Calculated properties

BaMo₂O₄(PO₄)₂ [P2₁/c, no. 14] by r2SCAN → mh* along a 5.2 m0, b-axis hole effective mass 10 m0
Sm₇VO₄Se₈ [Pbam, no. 55] by r2SCAN → hole eff. mass (c direction) 8.1 m0, b-axis hole effective mass 39 m0, mh* along a 46 m0
Ba₂Mg₂B₂TeO₁₀ [Cmce, no. 64] by r2SCAN → mh* along a 2.5 m0, b-axis hole effective mass 20 m0, hole eff. mass (c direction) 45 m0
K₃Tl₃CaBr₈ [R3̄m, no. 166] by r²SCAN+rVV10 → effective mass of holes in the a–b plane 2.3 m0, hole eff. mass (c direction) 0.64 m0
Li₂NiMn₂O₆ [Cmce, no. 64] by r²SCAN+U → mh* along a 3.2 m0, b-axis hole effective mass 4.2 m0
CoGaBrCl₄ [P1̄, no. 2] by r²SCAN+U+rVV10 → m*h (7° off [11̄0]) 0.87 m0, m*h (7° off [110]) 6.7 m0
C₁₅H₁₀ClFO₂S [P1̄, no. 2] by r²SCAN+rVV10 → m*h (15° off [11̄1]) 2.1 m0, hole eff. mass (30° from bc-plane normal) 4.2 m0, m*h (13° off [011]) 7.9 m0
Be2SnSiP4 [I-4] by r2SCAN → effective mass of holes in the a–b plane 0.33 m0, hole eff. mass (c direction) 0.40 m0
RbGeClF₂ [P2₁/m, no. 11] by r²SCAN+rVV10 → mh* along a 0.40 m0, b-axis hole effective mass 4.7 m0
SnReO₄Cl [Pmn2₁, no. 31] by r²SCAN+rVV10 → mh* along a 5.4 m0, b-axis hole effective mass 8.8 m0, hole eff. mass (c direction) 14 m0
Cs2Pd3USe6 [Fmmm] by r²SCAN+rVV10 → b-axis hole effective mass 2.1 m0, hole eff. mass (c direction) 2.8 m0, mh* along a 3.2 m0
Na₂InCrF₈ [Cmmm, no. 65] by r²SCAN+U → mh* along a 28 m0